Q: What does r²SCAN+rVV10 give for F-modified alpha-Al2O3(0001) carrying 15.3 bridging F per nm², after each of 2.9 O per nm² was replaced by 2 F (1.37 nm² cell) (remark: a rebuilt layer, which a real surface needn't reach; from a provisional projection)?
A: The average ICOHP of intact back bonds to F and O before modification, for surface Al that bonds to 1 added F is -4.73 eV and the modified-surface average ICOHP of uncleaved back bonds to fluorine and oxygen, for surface aluminum bound to 1 of the introduced fluorine atoms is -4.90 eV.